Simulation summary

When a single Ru adatom on the Ta(110) surface alloy with 25 at.% Sn in the outermost layer is calculated with DFT-PBEsol (remark: not checked against measurements; probably depends on the cell's size; the added element's arrangement is assumed), the minimum activation energy for surface diffusion by hopping is 1.591 eV.
We ran RPBE on one Mo adatom on Mo(110) with substitutional Ta at x = 0.25 in the first atomic layer (remark: not checked against measurements; the added element's arrangement is assumed) and found that its minimum activation energy for surface diffusion by hopping is 1.065 eV.
We ran RPBE on one Cu adatom on Cu(100) with substitutional Cr at x = 0.25 in the first atomic layer (remark: not checked against measurements; the added element's arrangement is assumed) and found that its minimum activation energy for surface diffusion by hopping is 0.485 eV and its adatom–surface atom exchange barrier, Eex is 0.721 eV.
When one W adatom on W(110) with substitutional In at x = 0.25 in the first atomic layer is calculated with DFT-PBEsol (remark: not checked against measurements; the adatom is metastable, as it's lower once it enters or rearranges the surface; the added element's arrangement is assumed), the minimum activation energy for surface diffusion by hopping is 2.661 eV and the adatom–surface atom exchange barrier, Eex is 2.575 eV.
When a single Co adatom on the Ru(0001) surface alloy with 25 at.% Si in the outermost layer is calculated with DFT-PBEsol (remark: not checked against measurements; the added element's arrangement is assumed), the minimum activation energy for surface diffusion by hopping is 0.552 eV and the adatom–surface atom exchange barrier, Eex is 0.605 eV.
When Cu_1 on Ir(110) is calculated with RPBE (remark: the same calculation in r2SCAN+rVV10 missed its lab check on barriers), the minimum activation energy for surface diffusion by hopping is 0.547 eV, the second-lowest directional hopping barrier for surface diffusion is 0.971 eV and the adatom–surface atom exchange barrier, Eex is 1.229 eV.
We ran r2SCAN+rVV10 on one Co adatom on Co(0001) with substitutional Mg at x = 0.25 in the first atomic layer (remark: not checked against measurements; the added element's arrangement is assumed) and found that its minimum activation energy for surface diffusion by hopping is 1.019 eV and its adatom–surface atom exchange barrier, Eex is 1.410 eV.
We ran r2SCAN+rVV10 on a single Pt adatom on monolayer WSe2 (remark: this method missed its lab check on barriers) and found that its minimum activation energy for surface diffusion by hopping is 0.599 eV.